Computed values

| compound | space group | case | method | remark | result |
|---|---|---|---|---|---|
| Si3C | R-3m | B substituting for C, 1 in 8 | AM05 | - | density of states within about 0.4 eV of the Fermi level 0.134 states/eV per atom |
| cotunnite-type strontium hydride (001) | Pnma | t$_{film}$ = 18.0 Å | DFT (PBEsol) | - | calculated smallest direct gap 3.024 eV |
| xenotime yttrium orthophosphate (110) | - | t$_{film}$ = 9.7 Å | r2SCAN meta-GGA | - | surface energy 1.06 J/m2 |
| WC-type NbN | P-6m2 | (11-20) surface, 5.9 Å film | DFT (PBEsol) | - | surface energy 3.16 J/m2 |
| (11-20) AlTiO3 surface | R-3 | 9.9 Å thin film | DFT (PBE) | - | surface energy 1.33 J/m2 |
| TaNb3N4 | P-6m2 | neutral H interstitial, 24-atom cell, from the pure elements | r2SCAN meta-GGA | doubtful: it includes the strain energy of another functional's geometry | formation energy 0.95 eV |
| TiSn$_{2}$Se$_{6}$ | P$\bar{3}$m1 | $\mathrm{Sn_{Ti}}^{0}$, cell size N$_{atoms}$ = 36 | vdW-DF-cx | - | calculated gap between filled and empty levels 0.000 eV |
| Sc3CuS3TeSe | P-6 | - | MACE-MPA-0 (machine-learned potential) | - | formation energy -1.11 eV/atom |